Simulation summary

At the optB88-vdW//rev-vdW-DF2 level, the reaction Rh(acac)(cod)* → Rh(cyclo[CCH2CH2CHCHCH2CH2CH])(acac)* + H* on Rh(211) precovered with 7.9 NH per nm² (1.78 nm² cell, acac: acetylacetonate, cod: 1,5-cyclooctadiene) (remark: the same calculation in rev-vdW-DF2 missed its lab check on clean surfaces' barriers; the surface itself rearranges; the layer rearranges into a higher form than its reference, and a lower one may exist; any barrier to entering the layer is left out) shows an ETS − E(gas-phase reactant) of -0.23 eV.
At the RPBE//rev-vdW-DF2 level, the reaction CH3CH(CH3)OH* → CH3CH(CH3)O* + H* on Mo(110) precovered with 3.6 PF3 per nm² (1.12 nm² cell) (remark: any barrier to entering the layer is left out) shows an ETS − E(gas-phase reactant) of 0.42 eV.
At the RPBE//rev-vdW-DF2 level, the reaction Ir(MeCp)(chd)* → Ir(chd)* + (MeCp)* on Ir(111) precovered with 7.4 O per nm² (1.61 nm² cell, chd: 1,3-cyclohexadiene) (remark: the path may rise further; any barrier to entering the layer is left out; only an estimate, as no saddle converged) shows an ETS − E(gas-phase reactant) of 1.78 eV.
At the r2SCAN+rVV10//rev-vdW-DF2 level, the Ru(10-15) surface reaction Ru(cymene)(chd)* → Ru(cyclo[C(CH(CH2)(CH3))CHCHC(CH3)CHCH])(chd)* + H* in the presence of 5.9 NH per nm² (1.69 nm² cell, chd: 1,3-cyclohexadiene, cymene: p-cymene) (remark: the same calculation in rev-vdW-DF2 missed its lab check on clean surfaces' barriers; the layer rearranges into a higher form than its reference, and a lower one may exist; the search may have missed a lower arrangement of the layer; a lower path, on which other bonds change too, may exist) shows an ETS − E(gas-phase reactant) of -1.95 eV and a transition-state destabilization relative to the clean surface, both energies referenced to the gas (positive = less stable) of 3.79 eV.